DFT results

r2SCAN meta-GGA run on Sc₄Ag₂CuAl (112̄0) (No. 166), 9.5 Å thick finished: workfunction = 3.68 eV
HSE06 hybrid DFT run on AuCu₅Sn₆ (112̄0) (No. 162), 3.6 Å thick finished: workfunction = 4.33 eV
r2SCAN meta-GGA run on MoNiB2, (001) film, about 13 Å thick (on the ordered crystal's own axes), with Pt for the outermost Ni finished: workfunction = 5.10 eV
r²SCAN+rVV10 run on Sr3Al2Ge2 (Immm), (010) surface, 7.2 Å film finished: workfunction = 3.43 eV
HSE06 hybrid DFT run on SnSeTe (110) (No. 12), 7.6 Å thick finished: workfunction = 5.02 eV
r²SCAN+rVV10 run on BaNi₂Ga₂ (100) (No. 139), 4.2 Å thick finished: workfunction = 2.63 eV
BEEF-vdW run on CaLa₂Ni₄Ga₂ (010) (No. 12), 6.2 Å thick finished: workfunction = 3.23 eV
HISS run on MgLa2Y (C2/m), (100) surface, 10.5 Å film finished: workfunction = 3.03 eV
DFT (PBEsol) run on Mg5Zn (P4/mmm), (110) surface, 11.2 Å film finished: workfunction = 3.72 eV
DFT-LDA run on NbRh (101) (No. 123), 6.8 Å thick finished: workfunction = 4.93 eV
WC run on Ta₂VSi₂ (100) (No. 127), 12.9 Å thick finished: workfunction = 4.44 eV
MS-PBEl run on HfPdSb (Pnma), (010) surface, 4.4 Å film finished: workfunction = 4.10 eV